DFT results

DFT-PBEsol predicts that BaSrCaAs2 (Cmc2_1) has a lowest zone-center optical phonon frequency (negative if imaginary) of 53.48 cm-1.

DFT-r2SCAN predicts that Ba3Lu4O9 (R32) (+1% equibiaxial strain in (0001)) has a lowest zone-center optical phonon frequency (negative if imaginary) of 25.53 cm-1, a mean clamped-ion dielectric constant of 4.007, a polarization-averaged long-wavelength refractive index of 2.002 and a Δn (ne − no) of 0.035.

PET-OMAD-S (machine-learned potential) gives TiRuIrSn (I-4m2) a lowest zone-center optical phonon frequency (negative if imaginary) of 134.8 cm-1.

DFT-PBEsol predicts that Zr2CuAs4 (P-4m2) (-0.75% equibiaxial strain in (001)) has a lowest zone-center optical phonon frequency (negative if imaginary) of 81.87 cm-1.